{"compound": "clean TiN (100) facet", "system": "bis(ethylcyclopentadienyl)ruthenium adsorbed on a full inhibitor layer of hexanethiol (bound by HexSH → C6H13S* + ½ H2; 5.6 per nm²), less one molecule per cell,, 1.78 nm² cell, gas at 10 Pa", "method": "transition-state theory on rev-vdW-DF2//r2SCAN+rVV10", "remark": "not checked against measurements; with estimated vibrations", "log10 of the equilibrium fractional coverage by the intact molecule, ignoring reactions (250 °C)": -9.9}
{"compound": "Cl-passivated Si(100)-2×1 with each dimer atom bonded to one Cl", "system": "tricarbonyl(2,3-dimethylbutadiene)ruthenium adsorbed, 1.18 nm² cell, gas at 10 Pa", "method": "transition-state theory on optB88-vdW//r2SCAN+rVV10", "remark": "not checked against measurements", "log10 of the equilibrium fractional coverage by the intact molecule, ignoring reactions (250 °C)": -8.0}